r²SCAN run on gallium arsenide, Sn-on-Ga substitution complexed with a Cu-on-Ga substitution (Sn_Ga–Cu_Ga), charge -1 finished: Bader charge of As (one atom 1.4 Å from the defect's centre) = -0.56 e, Bader charge of As (mean over 2 atoms 3.1 Å from the defect's centre) = -0.59 e, Bader charge of As (mean over 2 atoms 3.3 Å from the defect's centre) = -0.67 e, Bader charge of Ga (mean over 2 atoms 3.5 Å from the defect's centre) = 0.65 e, Bader charge of As (one atom 4.1 Å from the defect's centre) = -0.58 e, Bader charge of As (one atom 4.4 Å from the defect's centre) = -0.68 e